an extra Ar atom in amorphous W2N, in one cell, at the most stable site, with nearby atoms N 2.64, N 2.66, N 2.69, W 2.75, W 2.83, N 2.85, N 2.88, N 2.89, W 2.90, W 3.01, W 3.30, W 3.32, W 3.43, W 3.50 Å away / DFT (r2SCAN) (remark: a most stable site has a host atom moved to another place, and a lower one may have been missed; a learned potential made the glass) / Ar vib. freq. (lowest of 3, fixed host) 160 1/cm / frequency of the second-lowest of the three argon vibrational modes with the host held fixed 212 1/cm / Ar vib. freq. (highest of 3, fixed host) 290 1/cm